a-LaO₀.₉₁N₀.₃₉–4H-SiC interface by r²SCAN with hybrid band edges (remark: a learned potential made the glass; this method failed a lab check: barrier for electrons) -> electron barrier -0.425 eV
Hf₂Si (I4/mcm) by r²SCAN -> energy of formation -0.79 eV/atom; vs experiment: formation enthalpy -190 kJ/mol (298 K)
LiI(100)/NbRuSb(110) interface by r²SCAN+rVV10 with HSE06 band edges -> valence offset (film less substrate) -2.61 eV, conduction offset (film less substrate) 1.36 eV
P-6m2 WC(10-10) on Fm-3m Co2MnGa(100) by r²SCAN+rVV10 -> work of separation 6.02 J/m², shortest distance across 1.97 Å, contact potential 1.16 eV
perovskite CaSnO₃(010) covered by AgBr(100) by r²SCAN+rVV10 -> work of separation 1.12 J/m², shortest distance across 2.32 Å, interface dipole -0.103 eV
Mo₃Ge(100) covered by Sr(101̄0), fit 2 by r²SCAN+rVV10 -> work of separation 2.02 J/m², shortest distance across 3.07 Å, contact potential -2.03 eV
MgO(100) covered by Ti₃Al(0001), fit 2 by r²SCAN+rVV10 (remark: this method failed a lab check: work of separation) -> work of separation 1.10 J/m²
In₀.₅₆₂₅Al₀.₂₅Ga₀.₁₈₇₅As/GaSb heterostructure grown on In₀.₆Ga₀.₄As(001) by HSE06 + spin-orbit coupling -> electron barrier from the first layer into the second 0.671 eV, hole barrier from the first layer into the second -0.952 eV, calculated first layer's gap 0.954 eV, calculated second layer's gap 0.672 eV
ZrSeS/WSi₂N₄ bilayer by HSE06 with r²SCAN's spin-orbit shift -> calculated lower sheet's gap 2.73 eV, calculated upper sheet's gap 1.38 eV
CaF₂(110)/ZrSe₃(001) interface by r²SCAN+rVV10 with HSE06 band edges -> valence offset (film less substrate) -3.07 eV, conduction offset (film less substrate) 5.47 eV
MnFeCoRh (F-43m), (110) surface by r²SCAN -> work function 4.60 eV
CaSi contact to InAs(100) by r²SCAN -> interface energy -0.483 J/m²
amorphous SiO₂/HfO₂ stack with an oxide layer whose cations are 75% barium and 25% actinium by r²SCAN (remark: a learned potential made the glass) -> threshold shift -1.21 V, added thickness 3.16 Å, energy per cation from its crystalline oxide -1.26 eV
Sc₆In₂O (Fm3̄m) by r²SCAN (remark: the crystal is unstable) -> energy given off on taking up solid Mg 0.06 eV per Mg atom
TiO₂(100) [P4₂/mnm] covered by MoP(101̄1) by r²SCAN+rVV10 (remark: this method failed a lab check: work of separation) -> work of separation 1.28 J/m²
PtCoO₂(0001)/Al₄CO₄(110) Schottky contact by r²SCAN+rVV10 with HSE06 band edges (remark: this method failed a lab check: a barrier's change between two metals on one substrate) -> electron barrier 2.76 eV, hole barrier 2.45 eV
Fm-3m SrO(100) on Cmc21 K2S3(010) by r²SCAN+rVV10 -> work of separation 0.478 J/m², shortest distance across 2.76 Å, interface dipole 0.465 eV
Fm-3m NaCl(110) on Ia-3 Gd2O3(110) by r²SCAN+rVV10 -> work of separation 1.03 J/m², shortest distance across 2.22 Å, interface dipole 1.76 eV
Fm-3m LaS(100) on P6/mmm TaB2(10-11) by r²SCAN+rVV10 -> work of separation 1.95 J/m², shortest distance across 2.60 Å, contact potential -2.47 eV
SnTi electrode on a-Al₂O₃ by r²SCAN with HSE06 band edges (remark: a learned potential made the glass; doubtful) -> hole barrier 4.27 eV
Ta₂SiC (P6₃/mmc) by r²SCAN -> net moment 0.00 μB/atom
MoO3 on HfNBr by r²SCAN+rVV10 with HSE06 band edges (remark: unreliable, as it has next to no gap; this method failed a lab check: barrier for holes) -> hole barrier from the lower sheet into the upper 2.16 eV
MgAl₂S₄/BiTeCl bilayer by r²SCAN+rVV10 -> binding energy 10.2 meV/Å², spacing 3.35 Å, interface dipole -0.0198 eV
Pnma YF3(010) on I41/amd HfSiO4(101) by r²SCAN+rVV10 -> work of separation 0.973 J/m², shortest distance across 2.15 Å, interface dipole 0.123 eV